First-principles data

We ran RPBE on Ti₂SiN in P6₃/mmc (compare: mixture) and found that its Eg (RPBE) is 0.00 eV.